First-principles data

[harmonic transition-state theory on rev-vdW-DF2] the reaction cyclo[CCCHCHCH]* → CCHCHCHC* on Mo(110) precovered with 10.7 O per nm², 1.12 nm² cell (remark: this method missed its lab check on clean surfaces' barriers; the layer has a lower arrangement that the search missed; the barrier may be far too high, as the path may not begin at the reactant's lowest pose; the layer rearranges into a higher form than its reference, and a lower one may exist): 200 °C forward rate constant, log10(k/s⁻¹) = 2.9, 300 °C forward rate constant, log10(k/s⁻¹) = 4.7, 400 °C forward rate constant, log10(k/s⁻¹) = 6.0
[harmonic transition-state theory on optB88-vdW//rev-vdW-DF2] bond-breaking step HCOOH* → COOH* + hydrogen adatom on ruthenium (0001) with a preadsorbed CO density of 9.8 nm⁻², lateral cell area: 1.02 nm² (remark: the same calculation in rev-vdW-DF2 missed its lab check on clean surfaces' barriers): 200 °C forward rate constant, log10(k/s⁻¹) = 0.8, 300 °C forward rate constant, log10(k/s⁻¹) = 2.8, 400 °C forward rate constant, log10(k/s⁻¹) = 4.2, base-10 logarithm of the per-site reverse rate constant in s⁻¹ at 300 °C and unit coverages = 3.0
[harmonic transition-state theory on r2SCAN+rVV10//rev-vdW-DF2] CH3N(CH3)CCH2(ads) → CH3N(CH3)CCH(ads) + H(ads) on NiAl(110) with mixed Al/Ni termination (remark: the same calculation in rev-vdW-DF2 missed its lab check on barriers): 200 °C forward rate constant, log10(k/s⁻¹) = 7.2, 300 °C forward rate constant, log10(k/s⁻¹) = 8.5, 400 °C forward rate constant, log10(k/s⁻¹) = 9.4, base-10 logarithm of the per-site reverse rate constant in s⁻¹ at 300 °C and unit coverages = 6.2
[harmonic transition-state theory on RPBE//rev-vdW-DF2] dissociation of adsorbed CH3CH2CHC into adsorbed CH3CHCHC and H on Rh(111): 200 °C forward rate constant, log10(k/s⁻¹) = 4.4, 300 °C forward rate constant, log10(k/s⁻¹) = 5.9, 400 °C forward rate constant, log10(k/s⁻¹) = 6.9, base-10 logarithm of the per-site reverse rate constant in s⁻¹ at 300 °C and unit coverages = 7.5
[harmonic transition-state theory on rev-vdW-DF2] ring-opening step cyclo[CCCH2CH2CHCCH2CH]* -> CCH2CH2CHCCH2CHC* on the Ir(211) surface (remark: this method missed its lab check on barriers): 200 °C forward rate constant, log10(k/s⁻¹) = 3.9, 300 °C forward rate constant, log10(k/s⁻¹) = 5.6, 400 °C forward rate constant, log10(k/s⁻¹) = 6.7, common logarithm of the rate constant of the back reaction in s⁻¹ at 300 °C = 3.8